DFT results

PtCoFe6 (2 1 1) surface in Pm-3 / DFT-r2SCAN / vacuum work function 4.30 eV
cobalt disulfide (CoS2) in Pa-3, (1 0 0)-oriented surface / r2SCAN+rVV10 / vacuum work function 4.75 eV
HfTi4N in C2/c, (10-1) surface / DFT-r2SCAN / vacuum work function 3.47 eV
Ga5Fe12V6Ge (0 1 1) surface in Pmmm / DFT-r2SCAN / vacuum work function 4.08 eV
TcAs3 in Pnma, (011) surface / DFT-r2SCAN / vacuum work function 5.05 eV
RuGe2 (1 0 -1) surface in C2/m / DFT-r2SCAN / vacuum work function 4.59 eV
GaFe2Sm6 (1 1 0) surface in Immm / DFT-r2SCAN / vacuum work function 3.23 eV
NiCo3U4 (11-20) surface in R3m / DFT-r2SCAN / vacuum work function 3.84 eV
thorium monocarbide (ThC) in Cmcm, (1 3 1)-oriented surface / DFT-r2SCAN / vacuum work function 2.69 eV
BeMgSi2 (1 0 0) surface in P42/nmc / DFT-r2SCAN / vacuum work function 3.60 eV
Ta4C3 (1 1 0) surface in P4122 / DFT-r2SCAN / vacuum work function 3.71 eV
Pt3V (1 1 1) surface in Pm-3m / DFT (LDA) / vacuum work function 5.56 eV